{"compound": "ordered LiCuSe0.5Te0.5", "space_group": "P-6m2", "method": "PET-MAD-S 1.6 (machine-learned potential)", "compression modulus [GPa]": 45}
{"compound": "Mg2ZnCd2S5", "space_group": "Imm2", "method": "PBEsol", "total (electronic + ionic) dielectric constant": 8}
{"compound": "SnPbGe2Te6", "space_group": "P312", "system": "+0.5% isotropic strain within the (0001) plane", "method": "rVV10", "calculated E_g [eV]": 0.0}
{"compound": "SrInGe", "space_group": "C2/m", "method": "HSE06", "density of electronic states g(E) within roughly 0.2 eV on either side of the Fermi level [states/eV per atom]": 0.171}
{"compound": "PdTeSe4", "space_group": "P2/m", "method": "PBEsol", "density of electronic states g(E) within roughly 0.4 eV on either side of the Fermi level [states/eV per atom]": 0.378, "G_Hill [GPa]": 21.35, "E_Hill [GPa]": 56.04, "maximum zone-centre vibrational frequency of the computational cell [cm^-1]": 223.7, "isotropic Poisson ratio (VRH)": 0.312, "polycrystalline longitudinal sound velocity [km/s]": 3.392}
{"compound": "Sc4YAlN6", "space_group": "Amm2", "method": "TM", "remark": "doubtful: the gap is so narrow that the bands may be inverted", "hole eff. mass (directional harmonic avg.) [mₑ]": 0.448}
{"compound": "RbLaSTe", "space_group": "R3m", "method": "vdW-DF3-opt2", "calculated E_g [eV]": 1.6}
{"compound": "zinc tin nitride", "space_group": "R3m", "method": "PBEsol", "remark": "doubtful", "lattice thermal conductivity κ_L along c at room temperature [W/m·K]": 33.41}
{"compound": "BeAg2SnO4", "space_group": "I-4", "method": "PBEsol", "density of electronic states g(E) within roughly 0.2 eV on either side of the Fermi level [states/eV per atom]": 0.336}
{"compound": "In2B3N5", "space_group": "I-4m2", "system": "at 2 GPa", "method": "r2SCAN+D3(BJ)", "remark": "doubtful", "total (electronic + ionic) dielectric constant": 19}
{"compound": "ScGa2AlN4", "space_group": "Amm2", "method": "PBEsol", "calculated E_g [eV]": 2.4}
{"compound": "Hf3Ru2Pd", "space_group": "P4/mmm", "method": "r2SCAN", "ΔE_f [eV per atom]": -0.8}
{"compound": "NiMoO3", "space_group": "R-3", "system": "+1% biaxial strain in the (0001) plane", "method": "PBEsol", "remark": "without LO-TO splitting", "top zone-centre optical mode [cm^-1]": 618}
{"compound": "Sc2InN3", "space_group": "P-3m1", "system": "uniaxial [0001] strain of -0.5%", "method": "LDA", "elastic strain energy [meV per atom]": 0.380, "uniaxial stress (+ tensile, − compressive) [GPa]": -1.796}
{"compound": "ordered Cd0.5Hg0.25Zn0.25S", "space_group": "Cm", "method": "Stillinger-Weber (force field)", "cell volume per atom [Å³ per atom]": 24}
{"compound": "Au2ZnSnSTe3", "space_group": "Cm", "method": "PET-OMat-S (machine-learned potential)", "cell volume per atom [Å³ per atom]": 30}
{"compound": "CrP2", "space_group": "P63/mmc", "method": "PBEsol", "lowest zone-center optical phonon frequency (negative if imaginary) [cm^-1]": 114.9}
{"compound": "Pt3In4", "space_group": "R-3m", "method": "MACE-MPA-0 (machine-learned potential)", "remark": "doubtful: the cell is unstable against strain in DFT", "compression modulus [GPa]": 104}
{"compound": "La2CoNiSe6", "space_group": "R-3", "method": "PBEsol", "calculated E_g [eV]": 0.0}
{"compound": "SrLaSi2", "space_group": "Pmc21", "method": "WC", "remark": "doubtful: it includes the strain energy of another functional's geometry", "ΔE_f [eV per atom]": -0.6}
{"compound": "VRh", "space_group": "Pm-3m", "method": "HSE06", "remark": "without LO-TO splitting", "top zone-centre optical mode [cm^-1]": 188}
{"compound": "marcasite-type FeSe2", "space_group": "Pnnm", "system": "at 2 GPa", "method": "LDA", "calculated E_g [eV]": 0.3, "measured": "FeSe2 (orthorhombic, Pnnm) at ambient pressure: band gap = 1.0 eV"}
{"compound": "Ca6SeTe5", "space_group": "C2/m", "method": "r2SCAN+D3(BJ)-ATM", "remark": "doubtful", "electron effective mass m* [mₑ]": 0.37}
{"compound": "ordered Sn0.25Ge0.5Si0.25O2", "space_group": "Immm", "method": "LDA", "cell volume per atom [Å³ per atom]": 9}
{"compound": "ordered CdCuSi0.5Ge0.5", "space_group": "P-6m2", "method": "mBEEF", "calculated E_g [eV]": 0.0}
{"compound": "BeCd2Se3", "space_group": "P3m1", "method": "r2SCAN+D3(BJ)-ATM", "electron effective mass m* [mₑ]": 0.14}
{"compound": "VRh7", "space_group": "Fm-3m", "method": "PBEsol", "remark": "without LO-TO splitting", "top zone-centre optical mode [cm^-1]": 265}
{"compound": "Pd2AgZn", "space_group": "Fm-3m", "system": "at 4 GPa", "method": "PBEsol", "lowest zone-center optical phonon frequency (negative if imaginary) [cm^-1]": 155.5}
{"compound": "ordered Ba0.5Sr0.5CaSn", "space_group": "Pmn21", "method": "CAM-B3LYP+SOC", "compression modulus [GPa]": 32}
{"compound": "LuMgNO", "space_group": "P4/mmm", "method": "r2SCAN", "remark": "doubtful", "total (electronic + ionic) dielectric constant": 43}
{"compound": "wurtzite ZnO", "space_group": "P63mc", "system": "-2.4% biaxial strain in the (10-10) plane", "method": "rigid-ion Morse (force field)", "elastic strain energy [meV per atom]": 6.308, "average in-plane stress (tensile positive) [GPa]": -3.532}
{"compound": "BaZnOSe", "space_group": "Cmcm", "method": "AM05", "ΔE_f [eV per atom]": -1.8}